Computed values

Compound	Space group	Method	Shear modulus G [GPa]	Young's modulus [GPa]
monoclinic CuSn2Sb3	Cc	r²SCAN	24	62
Zr4MoZn3	Im-3m	r²SCAN	44	118
orthorhombic Ag2SiTe3	Imm2	r2SCAN+rVV10	13	36
rhombohedral CoNiSi4	R-3m	r²SCAN	88	228
BiTe	P-3m1	LDA	25	64
orthorhombic Mn3FeGe2	Ibam	r²SCAN	30	81
Nb3Te	Pm-3n	r²SCAN	92	235
triclinic Mo9Ni7P6	P-1	r²SCAN	86	232
KGdThTe6	Imm2	r²SCAN	13	34
tetragonal Ga2GeTe	I-42d	r²SCAN	33	83
Zn2GeS4	I-42m	r²SCAN	28	69
rhombohedral Y2MgNi16	R3m	r²SCAN	79	205
orthorhombic Y3HfN4	Cmmm	r²SCAN	147	353
Sr3MgO	Pm-3m	r2SCAN+rVV10	20	50
monoclinic Ta2NbTe6	C2/m	r2SCAN+rVV10	26	65
hexagonal NaBeSb	P6_3/mmc	r²SCAN	27	65
rhombohedral Zn3Al2Te6	R3	r²SCAN	21	53
tetragonal Ta3In	P4/mmm	r2SCAN+rVV10	85	219
tetragonal ordered In0.5Ga0.5N	I-42d	r²SCAN	79	204
orthorhombic Y3CrC3	Cmcm	PBEsol	68	172
CuAl2-type Zr2Fe	-	r²SCAN	19	54
orthorhombic Zn2GaO2N	Cmc2_1	r2SCAN+rVV10	59	158
hexagonal InHf4N3	P6_3/mmc	r²SCAN	122	304
pyrochlore Y2Ti2O7	-	r²SCAN	111	281